Formula & Space group & Theory & Remark & Direction-averaged hole mass m$_{h}$ (harmonic mean) [mₑ] \\
\hline
Na$_{2}$PbS$_{3}$SeZn & Cm & MS-B86bl & doubtful & 1.478 \\